Calculated properties

MS-B86bl predicts that a substitutional Pb impurity at the Sn site (9-fold site) in Sn4Rh6La (space group P-6m2, no. 187) (substituted fraction x = 1/12) (remark: doubtful: it includes the strain energy of another functional's geometry) has a substitution energy of 1.60 eV.